formula & system & method & remark & result \\
\hline
In-Ga-Zn oxide (amorphous, 1:3:2 metal atomic ratio) & O atom (bonded to 1 Ga and 2 Zn; 3.56 Å from the defect) at an O vacancy holding one H (charge -1; as H on metal; the missing O was bonded to 1 In and 2 Ga; nearest metals Ga at 1.5 Å, Ga at 1.7 Å, In at 2.7 Å, Zn at 3.1 Å and In at 3.5 Å) & HSE06 on r2SCAN geometries & such values missed their lab check; a learned potential made the glass; metals trap two of the electrons, and in HSE06 such forms are almost never as stable as charge +1 & quadrupole coupling C_Q of ¹⁷O 4.65 MHz \\
In-Ga-Zn oxide (amorphous, 1:1:4 metal atomic ratio) & O atom (bonded to 2 In and 2 Zn; 2.72 Å from the defect) at an O vacancy holding two H (charge +2; as one H on metal and a hydroxyl; the missing O was bonded to 1 In and 3 Zn; nearest metals Zn at 1.9 Å, Zn at 2.0 Å, Zn at 2.4 Å, In at 2.6 Å and Ga at 3.1 Å) & r2SCAN & such values missed their lab check; a learned potential made the glass & quadrupole coupling C_Q of ¹⁷O 2.16 MHz; field-gradient asymmetry η 0.53 \\
low-density amorphous InGaZnO$_4$ (5.24 g/cm³) & O atom (bonded to 3 In and 1 Ga; to 2 In and 1 Ga without the defect; 3.19 Å from the defect) at an O vacancy holding one H (charge +1; as H on metal; the missing O was bonded to 1 In, 1 Ga and 1 Zn; nearest metals Zn at 1.8 Å, In at 2.0 Å, Ga at 2.8 Å, Zn at 3.0 Å and Zn at 3.3 Å) & r2SCAN & such values missed their lab check; a learned potential made the glass; the structure isn't a minimum in HSE06 & quadrupole coupling C_Q of ¹⁷O 2.58 MHz; field-gradient asymmetry η 0.30 \\
In-Ga-Zn oxide (amorphous, 3:1:1 metal atomic ratio) & O atom (bonded to 2 In and 2 Zn at 1.96 to 2.18 Å), defect-free, melt-quenched sample 2 & r2SCAN & such values missed their lab check; a learned potential made the glass & quadrupole coupling C_Q of ¹⁷O -3.31 MHz; field-gradient asymmetry η 0.66 \\
amorphous ternary oxide containing indium and gallium in a mole ratio of 1 to 5 & O atom (bonded to 1 In and 2 Ga; 2.90 Å from the defect) at an O vacancy (charge 0; the missing O was bonded to 3 Ga; nearest metals Ga at 1.5 Å, Ga at 1.6 Å, Ga at 2.2 Å, Ga at 3.5 Å and Ga at 3.9 Å) & HSE06 on r2SCAN geometries & such values missed their lab check; a learned potential made the glass & quadrupole coupling C_Q of ¹⁷O 5.06 MHz \\
In-Ga-Zn oxide (amorphous, 4:2:3 metal atomic ratio) & O atom (bonded to 4 In; 3.67 Å from the defect) at an O vacancy (charge 0; the missing O was bonded to 2 In and 2 Zn; nearest metals In at 2.1 Å, Zn at 2.1 Å, Zn at 2.6 Å, In at 3.2 Å and In at 3.5 Å) & HSE06 on r2SCAN geometries & such values missed their lab check; a learned potential made the glass; it may ionize in a larger cell; includes a lasting rearrangement of the glass & quadrupole coupling C_Q of ¹⁷O 3.41 MHz \\
amorphous In-Ga-Zn oxide (In:Ga:Zn = 1:1:2) & O atom (bonded to 1 In, 1 Ga and 2 Zn; 2.92 Å from the defect) at an O vacancy (charge +2; the missing O was bonded to 1 Ga and 2 Zn; nearest metals Zn at 1.9 Å, Zn at 2.1 Å, Ga at 2.6 Å, Ga at 3.1 Å and Zn at 3.2 Å) & LAK on r2SCAN geometries & such values missed their lab check; a learned potential made the glass & quadrupole coupling C_Q of ¹⁷O -3.60 MHz \\
amorphous In-Ga-Zn oxide (In:Ga:Zn = 2:2:1) & O atom (bonded to 3 In and 1 Ga; 3.00 Å from the defect) at interstitial H (charge +1; as a hydroxyl; nearest metals In at 2.5 Å, In at 2.7 Å, In at 2.7 Å, In at 2.7 Å and Zn at 2.7 Å) & HSE06 on r2SCAN geometries & such values missed their lab check; a learned potential made the glass; includes a lasting rearrangement of the glass & quadrupole coupling C_Q of ¹⁷O -0.60 MHz \\
amorphous ternary oxide containing indium and zinc in a mole ratio of 1 to 3 & O atom (bonded to 2 In and 2 Zn; 2.80 Å from the defect) at interstitial H (charge -1; as H on metal; nearest metals Zn at 1.7 Å, Zn at 1.7 Å, In at 2.6 Å, Zn at 2.8 Å and Zn at 3.0 Å) & HSE06 on r2SCAN geometries & such values missed their lab check; a learned potential made the glass; usually not the lowest form at this charge; includes a lasting rearrangement of the glass; the sign means little, as η is near 1 & quadrupole coupling C_Q of ¹⁷O 1.77 MHz \\
amorphous In-Ga oxide (In:Ga = 1:1) & O atom (bonded to 3 In and 1 Ga at 1.84 to 2.30 Å), defect-free, quenched sample 3 & HSE06 on r2SCAN geometries & such values missed their lab check; a learned potential made the glass & quadrupole coupling C_Q of ¹⁷O -2.18 MHz \\
amorphous In-Ga-Zn oxide (In:Ga:Zn = 10:1:1) & O atom (bonded to 3 In; to 3 In and 1 Zn without the defect; 2.61 Å from the defect) at an O vacancy (charge +2; the missing O was bonded to 3 In; nearest metals In at 1.9 Å, In at 2.2 Å, In at 2.6 Å, In at 3.5 Å and In at 3.7 Å) & r2SCAN & such values missed their lab check; a learned potential made the glass; the structure isn't a minimum in HSE06; includes a lasting rearrangement of the glass & quadrupole coupling C_Q of ¹⁷O 4.74 MHz; field-gradient asymmetry η 0.35 \\
amorphous ternary oxide containing gallium and zinc in a mole ratio of 5 to 1 & O atom (bonded to 3 Ga; 3.57 Å from the defect) at an O vacancy holding one H (charge -1; as H on metal; the missing O was bonded to 2 Ga and 1 Zn; nearest metals Ga at 1.2 Å, Ga at 1.8 Å, Zn at 2.5 Å, Ga at 3.3 Å and Ga at 3.3 Å) & LAK on r2SCAN geometries & such values missed their lab check; a learned potential made the glass; metals trap two of the electrons, and in HSE06 such forms are almost never as stable as charge +1 & quadrupole coupling C_Q of ¹⁷O 4.96 MHz \\
In-Ga-Zn oxide (amorphous, 3:1:2 metal atomic ratio) & O atom (bonded to 1 In and 3 Zn at 1.93 to 2.13 Å), defect-free, melt-quenched sample 7 & r2SCAN with semicore states & such values missed their lab check; a learned potential made the glass & quadrupole coupling C_Q of ¹⁷O 1.96 MHz \\
In-Ga-Zn oxide (amorphous, 5:1:6 metal atomic ratio) & O atom (bonded to 2 In and 2 Zn; 2.77 Å from the defect) at an O vacancy holding one H (charge -1; as H on metal; the missing O was bonded to 2 In and 2 Zn; nearest metals Zn at 1.9 Å, In at 2.1 Å, In at 2.1 Å, Zn at 2.5 Å and In at 3.2 Å) & LAK on r2SCAN geometries & such values missed their lab check; a learned potential made the glass; it may ionize in a larger cell; metals trap two of the electrons, and in HSE06 such forms are almost never as stable as charge +1 & quadrupole coupling C_Q of ¹⁷O 1.82 MHz \\
amorphous ternary oxide containing indium and gallium in a mole ratio of 3 to 1 & O atom (bonded to 4 In; 3.81 Å from the defect) at interstitial H (charge +1; as a hydroxyl; nearest metals In at 2.6 Å, In at 2.7 Å, In at 2.8 Å, Ga at 2.9 Å and In at 3.5 Å) & r2SCAN & such values missed their lab check; a learned potential made the glass & quadrupole coupling C_Q of ¹⁷O 2.10 MHz; field-gradient asymmetry η 0.69 \\
amorphous Ga2O3 & O atom (bonded to 3 Ga at 1.82 to 1.91 Å) (the lower in coupling of 2 such), defect-free, quenched sample 2 & r2SCAN & such values missed their lab check; a learned potential made the glass & quadrupole coupling C_Q of ¹⁷O 4.89 MHz; field-gradient asymmetry η 0.76 \\